r2SCAN predicts that Sc$_6$Ba$_5$O$_{14}$ [Cmc2$_1$] has a position of the strongest infrared absorption band of 550 cm-1, an absolute infrared intensity of the most intense band of 3013 km/mol, a combined IR intensity of all vibrational modes of 18534 km/mol and a highest polar LO phonon frequency of 745 cm-1.
r2SCAN+rVV10 and r2SCAN gives In3AsSe2S [Pmn21] a position of the strongest infrared absorption band of 249 cm-1, an absolute infrared intensity of the most intense band of 273 km/mol, a combined IR intensity of all vibrational modes of 1655 km/mol and a highest polar LO phonon frequency of 320 cm-1.
r2SCAN predicts that RhKCs$_2$F$_6$ [Fm$\bar{3}$m] has a position of the strongest infrared absorption band of 502 cm-1, an absolute infrared intensity of the most intense band of 1237 km/mol, a combined IR intensity of all vibrational modes of 1685 km/mol and a highest polar LO phonon frequency of 549 cm-1.
r2SCAN+rVV10 and r2SCAN predicts that Mo$_3$WTe$_4$Se$_4$ [P3m1] has a position of the strongest infrared absorption band of 242 cm-1, an absolute infrared intensity of the most intense band of 292 km/mol, a combined IR intensity of all vibrational modes of 730 km/mol and a highest polar LO phonon frequency of 343 cm-1.
r2SCAN+U and HSE06 gives SnGeVO$_6$ [P4$_2$nm] a position of the strongest infrared absorption band of 417 cm-1, an absolute infrared intensity of the most intense band of 3580 km/mol, a combined IR intensity of all vibrational modes of 11295 km/mol and a highest polar LO phonon frequency of 811 cm-1.
r2SCAN gives Al7BN8 [Cm] a position of the strongest infrared absorption band of 732 cm-1, an absolute infrared intensity of the most intense band of 3012 km/mol, a combined IR intensity of all vibrational modes of 17753 km/mol and a highest polar LO phonon frequency of 959 cm-1.
r2SCAN predicts that TaInSr$_2$O$_6$ [C2/m] has a position of the strongest infrared absorption band of 581 cm-1, an absolute infrared intensity of the most intense band of 1352 km/mol, a combined IR intensity of all vibrational modes of 9979 km/mol and a highest polar LO phonon frequency of 742 cm-1.
r2SCAN predicts that ZnSrPF [P4/nmm] has a position of the strongest infrared absorption band of 206 cm-1, an absolute infrared intensity of the most intense band of 939 km/mol, a combined IR intensity of all vibrational modes of 1648 km/mol and a highest polar LO phonon frequency of 387 cm-1.
r2SCAN gives PdLi$_2$O$_2$ [Immm] a position of the strongest infrared absorption band of 497 cm-1, an absolute infrared intensity of the most intense band of 1152 km/mol, a combined IR intensity of all vibrational modes of 2945 km/mol and a highest polar LO phonon frequency of 675 cm-1.
r2SCAN and HSE06 gives RuInCa$_2$O$_6$ [C2/m] a position of the strongest infrared absorption band of 577 cm-1, an absolute infrared intensity of the most intense band of 2176 km/mol, a combined IR intensity of all vibrational modes of 11533 km/mol and a highest polar LO phonon frequency of 774 cm-1.
r2SCAN+rVV10 and r2SCAN predicts that In$_2$Cu$_2$Te$_3$S [C2] has a position of the strongest infrared absorption band of 277 cm-1, an absolute infrared intensity of the most intense band of 350 km/mol, a combined IR intensity of all vibrational modes of 1311 km/mol and a highest polar LO phonon frequency of 297 cm-1.
r2SCAN+rVV10 and r2SCAN gives BeCdTe$_2$ [Pmc2$_1$] a position of the strongest infrared absorption band of 365 cm-1, an absolute infrared intensity of the most intense band of 361 km/mol, a combined IR intensity of all vibrational modes of 1101 km/mol and a highest polar LO phonon frequency of 478 cm-1.
r2SCAN+U and HSE06 predicts that CeScO3 [Pnma] has a position of the strongest infrared absorption band of 47 cm-1, an absolute infrared intensity of the most intense band of 744 km/mol, a combined IR intensity of all vibrational modes of 5889 km/mol and a highest polar LO phonon frequency of 671 cm-1.
r2SCAN and HSE06 gives SrCa3Cu2O6 [Cm] a position of the strongest infrared absorption band of 631 cm-1, an absolute infrared intensity of the most intense band of 983 km/mol, a combined IR intensity of all vibrational modes of 7018 km/mol and a highest polar LO phonon frequency of 705 cm-1.
r2SCAN and HSE06 predicts that HgCoS$_4$C$_4$N$_4$ [I$\bar{4}$] has a position of the strongest infrared absorption band of 2166 cm-1, an absolute infrared intensity of the most intense band of 4997 km/mol, a combined IR intensity of all vibrational modes of 6612 km/mol and a highest polar LO phonon frequency of 2193 cm-1.
r2SCAN+rVV10 and r2SCAN predicts that SnBa$_4$S$_5$ [I4] has a position of the strongest infrared absorption band of 117 cm-1, an absolute infrared intensity of the most intense band of 1247 km/mol, a combined IR intensity of all vibrational modes of 4245 km/mol and a highest polar LO phonon frequency of 285 cm-1.
r2SCAN predicts that Ba2AlF7 [C2/c] has a position of the strongest infrared absorption band of 617 cm-1, an absolute infrared intensity of the most intense band of 465 km/mol, a combined IR intensity of all vibrational modes of 2603 km/mol and a highest polar LO phonon frequency of 756 cm-1.
r2SCAN gives ZrMgSe$_2$ [P6$_3$/mmc] a position of the strongest infrared absorption band of 290 cm-1, an absolute infrared intensity of the most intense band of 473 km/mol, a combined IR intensity of all vibrational modes of 976 km/mol and a highest polar LO phonon frequency of 346 cm-1.
r2SCAN+U and HSE06 gives Ba2CoF6 [I4/mmm] a position of the strongest infrared absorption band of 197 cm-1, an absolute infrared intensity of the most intense band of 703 km/mol, a combined IR intensity of all vibrational modes of 2051 km/mol and a highest polar LO phonon frequency of 513 cm-1.
r2SCAN+U and HSE06 predicts that MoMgLa$_2$O$_6$ [P$\bar{1}$] has a position of the strongest infrared absorption band of 361 cm-1, an absolute infrared intensity of the most intense band of 1805 km/mol, a combined IR intensity of all vibrational modes of 9594 km/mol and a highest polar LO phonon frequency of 707 cm-1.
r2SCAN gives K$_3$TmP$_2$O$_8$ [P2$_1$/m] a position of the strongest infrared absorption band of 1012 cm-1, an absolute infrared intensity of the most intense band of 1853 km/mol, a combined IR intensity of all vibrational modes of 8070 km/mol and a highest polar LO phonon frequency of 1136 cm-1.
r2SCAN+rVV10 and r2SCAN predicts that SrBa$_2$As$_2$ [P2$_1$/c] has a position of the strongest infrared absorption band of 122 cm-1, an absolute infrared intensity of the most intense band of 226 km/mol, a combined IR intensity of all vibrational modes of 1151 km/mol and a highest polar LO phonon frequency of 203 cm-1.
r2SCAN+rVV10 and r2SCAN predicts that yellow-phase SnRbI$_3$ [Pnma] has a position of the strongest infrared absorption band of 47 cm-1, an absolute infrared intensity of the most intense band of 228 km/mol, a combined IR intensity of all vibrational modes of 617 km/mol and a highest polar LO phonon frequency of 146 cm-1.
r2SCAN+rVV10 and r2SCAN gives PbRb$_4$Br$_6$ [R$\bar{3}$c] a position of the strongest infrared absorption band of 95 cm-1, an absolute infrared intensity of the most intense band of 253 km/mol, a combined IR intensity of all vibrational modes of 778 km/mol and a highest polar LO phonon frequency of 142 cm-1.